With rev-vdW-DF2//r²SCAN+rVV10, we obtain for the reaction NH2* + MeSH → SMe* + NH3 (MeSH = methanethiol) on NH<sub>2</sub>/NH-terminated amorphous Si<sub>3</sub>N<sub>4</sub> (4.3 NH<sub>2</sub>/nm², 4.3 NH/nm²) (lateral cell area: 1.16 nm²) (remark: not checked against measurements; its edge-sharing tetrahedra may be unusually reactive; one patch of a glass that a learned potential made; the slab has a lower form) an adsorbed-product state energy with respect to the isolated reactants of -0.62 eV, a reaction energy including product desorption, relative to the separated reactants of -0.09 eV and a desorption energy of the gaseous by-product of 0.53 eV.

Calculations on CaIrSi3 (I4mm) (r2SCAN structure) with r²SCAN with spin–orbit coupling yield a resistivity–mean free path product for transport along a, constant-λ approximation of 17.7 ×10⁻¹⁶ Ω m², a ρλ along the c axis at constant λ of 13.3 ×10⁻¹⁶ Ω m² and a resistivity times electron mean free path (same λ for all states, from the directional mean of the conductivity) of 16.0 ×10⁻¹⁶ Ω m².